DFT results

Sr2BN2Br (R-3m), -2% biaxial strain in the (0001) plane / DFT (PBEsol) / effective mass of electrons: 0.36 m₀
InSc₂N₃ (P3̄m1), under 4.5 GPa / DFT (PBEsol) / effective mass of electrons: 0.51 m₀